HISS run on low-density amorphous InGaZnO4 (5.24 g/cm³) with an O vacancy, structure 1, 168 atoms per cell (remark: a learned potential made the glass; not checked against measurements; corrected for the glass's own relaxation) finished: activation energy for long-range migration out of the deepest trap site, charge +2 = 1.57 eV